DFT results

[DFT (r2SCAN)] Pd (palladium): density of states within about 0.2 eV of the Fermi level = 2.062 states/eV per atom, mean Fermi velocity = 2.893 10⁵ m/s
[DFT (r2SCAN)] W5Mo3 (P2), [001]–[010] shear strain: +1.12%: density of states within about 0.2 eV of the Fermi level = 0.448 states/eV per atom, energy relative to the unstrained cell = 0.885 meV/atom, shear stress = 1.599 GPa
[DFT-PBEsol] NiAl2 (I4/mmm), +0.5% biaxial strain in the (001) plane: density of states within about 0.2 eV of the Fermi level = 0.261 states/eV per atom, mean Fermi velocity = 8.033 10⁵ m/s, energy relative to the unstrained cell = 0.228 meV/atom, mean in-plane stress, positive in tension = 0.739 GPa
[DFT-PBE] BaCaRu2O6 (I-42m), at the lattice parameters of SrCaRu2O6: density of states within about 0.2 eV of the Fermi level = 0.447 states/eV per atom, spin polarisation near the Fermi level = -36.34 %, largest spin moment on one atom = 1.276 μB